DFT results

V2TaTiC4 (vanadium tantalum titanium carbide) (P2/c, monoclinic), (2,2) superlattice by DFT (PBE) => mean bond length at the Ta site for 6-fold coordination 2.186 angstrom, mean bond length at the Ti site for 6-fold coordination 2.165 angstrom